Computed values

## InSbTe₃ [R3m, no. 160]
the study of doping limits (r2SCAN+rVV10, against HSE06's band edges) results
n-type doping limit (E_CBM − EF): -0.14 eV
Fermi-level limit for hole doping, measured upward from the top of the valence band: -0.28 eV
larger of the n-type and p-type doping limits: -0.14 eV

## ZrS₃ [P2₁/m, no. 11]
the study of doping limits (r2SCAN+rVV10, against HSE06's band edges) results
n-type doping limit (E_CBM − EF): -0.71 eV
Fermi-level limit for hole doping, measured upward from the top of the valence band: -0.39 eV
minimum of the electron and hole doping limits: -0.71 eV